Crystal	Symmetry	Theory	Result
orthorhombic K₅SbO₄F₂	Amm2, orthorhombic	r2SCAN meta-GGA	nearest neighbours (Sb–O) 1.89 Å; nearest neighbours (K–F) 2.57 Å
monoclinic Ca₂Rh₂Al₃	C2/m, monoclinic	r2SCAN meta-GGA	nearest neighbours (Rh–Al) 2.51 Å; nearest neighbours (Ca–Rh) 2.94 Å